{"compound": "SnYPBr", "space_group": "R3m", "system": "using the LuSnPBr cell parameters", "method": "rVV10", "average nearest-neighbor distance [angstrom]": 2.835, "mean distance d_avg of the 6 nearest atoms from the Y site [angstrom]": 2.855}